RPBE//r2SCAN+rVV10 predicts that the reaction O-Sb(NMe2)2* + H2S → O-Sb(NMe2)(SH)* + HNMe2 (co-reactant's ligand exchange; following O-H* + Sb(NMe2)3 → O-Sb(NMe2)2* + HNMe2; the grafted Sb is bonded to one O of the surface) on low-cristobalite SiO2(101) with 4.9 single silanol groups per square nanometre (1.63 nm² cell) (remark: not checked against measurements) has a pre-reaction adsorption energy, negative when bound of -0.08 eV, a reaction energy from separated reactants to separated products of -0.86 eV, a ΔE_rxn from the separated reactants to the adsorbed products, prior to desorption of -0.33 eV and an energy needed to release the adsorbed product into the gas phase of -0.53 eV.